First-principles data

amorphous In-Ga-Zn oxide (In:Ga:Zn = 2:1:3), In atom (bonded to 5 O; 3.03 Å from the defect) at an O vacancy holding two H (charge +2; as one H on metal and a hydroxyl; the missing O was bonded to 3 In and 1 Zn; nearest metals In at 2.1 Å, In at 2.1 Å, Zn at 2.5 Å, In at 2.6 Å and Zn at 3.2 Å) by r2SCAN (remark: not checked against measurements; a learned potential made the glass; without the cell's charged background, about 0.2 eV higher per unit of positive charge; with the core hole its sign may differ) → initial-state In 1s core-level binding energy shift relative to the In average in the defect-free film 0.39 eV, initial-state In 1s core-level binding energy shift relative to the same atom in the defect-free structure 0.14 eV
InGaZnO$_4$ (amorphous, quench rate = 3 K/ps), In atom (bonded to 6 O; 2.61 Å from the defect) at interstitial H (charge -1; as a hydroxyl; nearest metals Zn at 2.5 Å, In at 2.6 Å, In at 2.7 Å, In at 2.7 Å and In at 2.7 Å) by r2SCAN (remark: not checked against measurements; a learned potential made the glass; metals trap two of the electrons, and in HSE06 such forms are almost never as stable as charge +1; includes a lasting rearrangement of the glass; without the cell's charged background, about 0.2 eV higher per unit of positive charge; with the core hole its sign may differ) → initial-state In 1s core-level binding energy shift relative to the In average in the defect-free film 0.06 eV, initial-state In 1s core-level binding energy shift relative to the same atom in the defect-free structure 0.02 eV
amorphous In-Zn oxide (In:Zn = 2:1), In atom (bonded to 5 O; 3.50 Å from the defect) at an O vacancy holding two H (charge 0; as two H on metals; the missing O was bonded to 4 In; nearest metals In at 2.1 Å, In at 2.3 Å, In at 2.4 Å, In at 2.8 Å and Zn at 3.7 Å) by r2SCAN (remark: not checked against measurements; a learned potential made the glass; with the core hole its sign may differ) → initial-state In 1s core-level binding energy shift relative to the In average in the defect-free film -0.18 eV, initial-state In 1s core-level binding energy shift relative to the same atom in the defect-free structure -0.10 eV
amorphous In-Ga-Zn oxide (In:Ga:Zn = 5:1:6), In atom (bonded to 6 O; to 5 O without the defect; 2.97 Å from the defect) at an O vacancy (charge +2; the missing O was bonded to 3 In; nearest metals In at 2.1 Å, In at 2.3 Å, In at 2.4 Å, In at 3.0 Å and In at 3.2 Å) by r2SCAN (remark: not checked against measurements; a learned potential made the glass; without the cell's charged background, about 0.2 eV higher per unit of positive charge; with the core hole its sign may differ) → initial-state In 1s core-level binding energy shift relative to the In average in the defect-free film 0.21 eV, initial-state In 1s core-level binding energy shift relative to the same atom in the defect-free structure -0.17 eV
amorphous In-Ga mixed oxide with a molar In-to-Ga ratio of 2:1, In atom (bonded to 5 O; 3.11 Å from the defect) at interstitial H (charge -1; as a hydroxyl; nearest metals In at 2.8 Å, In at 2.9 Å, Ga at 2.9 Å, In at 3.0 Å and In at 3.1 Å) by r2SCAN (remark: not checked against measurements; a learned potential made the glass; metals trap two of the electrons, and in HSE06 such forms are almost never as stable as charge +1; includes a lasting rearrangement of the glass; without the cell's charged background, about 0.2 eV higher per unit of positive charge; with the core hole its sign may differ) → initial-state In 1s core-level binding energy shift relative to the In average in the defect-free film -0.04 eV, initial-state In 1s core-level binding energy shift relative to the same atom in the defect-free structure -0.01 eV
a-In–Ga–Zn–O with cation ratio In:Ga:Zn = 5:1:3, In atom (bonded to 5 O; to 6 O without the defect; 2.66 Å from the defect) at interstitial H (charge -1; as a hydroxyl; nearest metals In at 2.5 Å, In at 2.5 Å, Zn at 2.5 Å, In at 2.6 Å and In at 2.7 Å) by r2SCAN (remark: not checked against measurements; a learned potential made the glass; it may ionize in a larger cell; metals trap two of the electrons, and in HSE06 such forms are almost never as stable as charge +1; includes a lasting rearrangement of the glass; without the cell's charged background, about 0.2 eV higher per unit of positive charge; with the core hole its sign may differ) → initial-state In 1s core-level binding energy shift relative to the In average in the defect-free film 0.18 eV, initial-state In 1s core-level binding energy shift relative to the same atom in the defect-free structure 0.21 eV
amorphous In-Ga-Zn oxide (In:Ga:Zn = 3:1:1), In atom (bonded to 6 O; 2.72 Å from the defect) at interstitial H (charge +1; as a hydroxyl; nearest metals In at 2.5 Å, Ga at 2.6 Å, In at 2.7 Å, In at 2.7 Å and In at 2.7 Å) by r2SCAN (remark: not checked against measurements; a learned potential made the glass; without the cell's charged background, about 0.2 eV higher per unit of positive charge; with the core hole its sign may differ) → initial-state In 1s core-level binding energy shift relative to the In average in the defect-free film 0.01 eV, initial-state In 1s core-level binding energy shift relative to the same atom in the defect-free structure 0.10 eV
In$_2$O$_3$ in the amorphous state, In atom (bonded to 6 O; 2.64 Å from the defect) at interstitial H (charge +1; as a hydroxyl; nearest metals In at 2.5 Å, In at 2.6 Å, In at 2.7 Å, In at 2.8 Å and In at 3.0 Å) by r2SCAN (remark: not checked against measurements; a learned potential made the glass; without the cell's charged background, about 0.2 eV higher per unit of positive charge; with the core hole its sign may differ) → initial-state In 1s core-level binding energy shift relative to the In average in the defect-free film 0.10 eV, initial-state In 1s core-level binding energy shift relative to the same atom in the defect-free structure 0.23 eV
a-In–Ga–Zn–O with cation ratio In:Ga:Zn = 4:1:1, In atom (bonded to 5 O; 3.10 Å from the defect) at interstitial H (charge -1; as a hydroxyl; nearest metals Zn at 2.4 Å, In at 2.7 Å, In at 3.1 Å, Ga at 3.1 Å and Ga at 3.2 Å) by r2SCAN (remark: not checked against measurements; a learned potential made the glass; it may ionize in a larger cell; metals trap two of the electrons, and in HSE06 such forms are almost never as stable as charge +1; includes a lasting rearrangement of the glass; without the cell's charged background, about 0.2 eV higher per unit of positive charge; with the core hole its sign may differ) → initial-state In 1s core-level binding energy shift relative to the In average in the defect-free film 0.30 eV, initial-state In 1s core-level binding energy shift relative to the same atom in the defect-free structure 0.07 eV
amorphous In-Zn mixed oxide with a molar In-to-Zn ratio of 1:2, In atom (bonded to 5 O; 3.13 Å from the defect) at an O vacancy with two H 4.3 Å away (charge 0; as two H on metals; the missing O was bonded to 4 In; the metals nearest to the vacant site are In at 2.2 Å, In at 2.7 Å, In at 2.7 Å, In at 2.9 Å and Zn at 3.0 Å) by r2SCAN (remark: not checked against measurements; a learned potential made the glass; includes a lasting rearrangement of the glass; with the core hole its sign may differ) → initial-state In 1s core-level binding energy shift relative to the In average in the defect-free film 0.38 eV, initial-state In 1s core-level binding energy shift relative to the same atom in the defect-free structure -0.17 eV
amorphous In-Zn oxide (In:Zn = 1:1), In atom (bonded to 5 O; 3.41 Å from the defect) at an O vacancy (charge 0; the missing O was bonded to 1 In and 2 Zn; nearest metals In at 1.2 Å, Zn at 1.8 Å, Zn at 1.8 Å, In at 3.4 Å and Zn at 3.5 Å) by r2SCAN (remark: not checked against measurements; a learned potential made the glass; with the core hole its sign may differ) → initial-state In 1s core-level binding energy shift relative to the In average in the defect-free film 0.06 eV, initial-state In 1s core-level binding energy shift relative to the same atom in the defect-free structure 0.03 eV
amorphous In-Zn mixed oxide with a molar In-to-Zn ratio of 5:1, In atom (bonded to 6 O; 3.29 Å from the defect) at interstitial H (charge -1; as H on metal; nearest metals In at 1.9 Å, In at 2.0 Å, In at 2.9 Å, In at 3.1 Å and In at 3.3 Å) by r2SCAN (remark: not checked against measurements; a learned potential made the glass; usually not the lowest form at this charge; includes a lasting rearrangement of the glass; without the cell's charged background, about 0.2 eV higher per unit of positive charge; with the core hole its sign may differ) → initial-state In 1s core-level binding energy shift relative to the In average in the defect-free film -0.13 eV, initial-state In 1s core-level binding energy shift relative to the same atom in the defect-free structure 0.22 eV